{"formula": "Ti4In3", "sg": "P63/m", "xc": "DFT-r2SCAN", "ΔH_f [eV per atom]": -0.16}
{"formula": "intermetallic Sc6MnBi2", "sg": "P-62m, hexagonal", "xc": "DFT-PBEsol", "ΔH_f [eV per atom]": -0.45}
{"formula": "orthorhombic perovskite O3ScY", "xc": "r²SCAN+rVV10", "ΔH_f [eV per atom]": -3.92}
{"formula": "GeSb4Se4", "sg": "P-3m1, trigonal", "xc": "r²SCANh", "ΔH_f [eV per atom]": -0.16}
{"formula": "Cu3NiO9P2", "sg": "P2_1/c, monoclinic", "xc": "r²SCAN+U", "ΔH_f [eV per atom]": -1.71}
{"formula": "Ca2Sn", "sg": "Pnma", "xc": "DFT-HSE06", "ΔH_f [eV per atom]": -0.70}
{"formula": "sulvanite Cu3NbS4", "sg": "P-43m, cubic", "xc": "DFT-r2SCAN", "ΔH_f [eV per atom]": -0.72}
{"formula": "intermetallic ZrRh2Au", "sg": "P4/mmm, tetragonal", "xc": "DFT-PBEsol", "ΔH_f [eV per atom]": -0.70}
{"formula": "ordered In1.5Al0.5O3", "sg": "Ia-3, cubic", "xc": "DFT-r2SCAN", "ΔH_f [eV per atom]": -2.15}
{"formula": "Nb4O5 (niobium oxide)", "sg": "P4_2/nmc, tetragonal", "xc": "DFT-PBEsol", "ΔH_f [eV per atom]": -2.26}
{"formula": "intermetallic MgIr2Sn2", "sg": "P-3m1, trigonal", "xc": "optB86b-vdW", "ΔH_f [eV per atom]": -0.29}
{"formula": "CaGa2GeN4", "sg": "I-42m, tetragonal", "xc": "DFT-HSE06", "ΔH_f [eV per atom]": -0.49}